Simulation summary

## reaction AlH2(acac)* → AlH(acac)* + H* on Cu(111), acac: acetylacetonate
harmonic transition-state theory on RPBE//rev-vdW-DF2 results
remark: the saddle is mainly another motion than the bond's breaking; further bonds break past the saddle
log₁₀ of the forward rate constant k<sub>f</sub> (s⁻¹) at 200 °C: 13.0
log₁₀ of the forward rate constant k<sub>f</sub> (s⁻¹) at 300 °C: 13.1
log₁₀ of the forward rate constant k<sub>f</sub> (s⁻¹) at 400 °C: 13.1
log10 of the reverse rate constant in s⁻¹ at 300 °C, per site at unit coverages: 10.9
log10 of the reaction probability per incident gas molecule at 300 °C: -2.7

## amorphous indium-zinc oxide (1:3 In:Zn), Zn atom (bonded to 4 O; 3.72 Å from the defect) at an O vacancy holding one H (charge -1; as H on metal; the missing O was bonded to 4 Zn; nearest metals Zn at 1.3 Å, Zn at 1.7 Å, Zn at 1.7 Å, Zn at 2.8 Å and In at 3.3 Å)
DFT (r2SCAN) results
remark: such values missed their lab check; a learned potential made the glass; it may ionize in a larger cell; metals trap two of the electrons, and in HSE06 such forms are almost never as stable as charge +1; includes a lasting rearrangement of the glass
nuclear quadrupole coupling constant C_Q of ⁶⁷Zn: -17.5 MHz
quadrupole asymmetry parameter η: 0.66

## fluorine-on-oxygen substitutional defect in amorphous indium-gallium-zinc oxide (In:Ga:Zn molar ratio of 1:4:1), site bonds in the undoped host: Ga–O 1.91 Å, Zn–O 1.92 Å, In–O 2.44 Å, E<sub>F</sub> = E<sub>VBM</sub> + E<sub>g</sub>, atomic references ½F<sub>2</sub> and ½O<sub>2</sub>
hybrid DFT (HSE06) results
remark: a learned potential made the glass; not checked against measurements; one site in one model
E<sub>f</sub> (q = +1): -0.91 eV
E<sub>f</sub> (q = -1): -0.05 eV

## RP-phase Sr<sub>3</sub>Ti<sub>2</sub>O<sub>7</sub>, (001) epitaxial film at a biaxial misfit strain of +1%, I4/mmm phase
DD-PBE0 on r²SCAN+rVV10 geometries results
remark: not checked against measurements
calculated band gap: 3.54 eV

## clean Ir(111), surface Ir atom (bonded to 9 Ir, and to I of the adsorbate; level with the adsorbate-free surface's top heavy atom; one of 3 alike) beside reacted HI (split into I (on Ir) and H (on Ir)), adsorbate coverage of 0.98 per nm²
RPBE ΔSCF on r²SCAN+rVV10 geometries results
remark: its lab check passed, but had no case like this; other products may be lower
Fermi-referenced Ir 4f7/2 XPS binding energy calibrated to a single measured peak: 60.45 eV
Ir 4f7/2 binding energy shift relative to the substrate peak: -0.36 eV

## asymmetric 58° (5 -7 2 11)/(5 -3 -2 -1) grain boundary in hcp Ru
DFT-PBEsol results
remark: not checked against measurements
γ<sub>GB</sub>: 2.34 J/m^2

## free-standing (011) slab of polar orthorhombic (Pca21) ZrO<sub>2</sub> with 8 cation layers, polar axis along c, 1×2 supercell, 1 O²⁻ transferred from the negative to the positive surface per 76 Å²
r²SCAN on r²SCAN+rVV10 geometries results
remark: not checked against measurements
surface formation energy (mean of both faces): 1.55 J/m^2
relative energy with the bulk monoclinic (P21/c) phase set to zero: 507.9 meV per cation
bulk energy of the parent phase with respect to monoclinic P21/c bulk: 50.0 meV per cation
ΔE<sub>vac</sub> (P+ surface minus P− surface): -0.23 eV

## Al<sub>2</sub>Cu (space group I4/mcm), free-standing [001] nanowire (d = 0.65 nm), 11 atoms per unit cell, composition Al<sub>7</sub>Cu<sub>4</sub>, T = 300 K, transport along the wire axis
RPBE on rescaled r²SCAN geometries results
remark: not checked against measurements; partly reconstructed from the ideal cut
ballistic conductance at -0.2 eV relative to the Fermi level: 2.81 G₀
ballistic conductance at -0.1 eV relative to the Fermi level: 2.98 G₀
ballistic conductance at +0.1 eV relative to the Fermi level: 2.11 G₀
ballistic conductance at +0.2 eV relative to the Fermi level: 0.773 G₀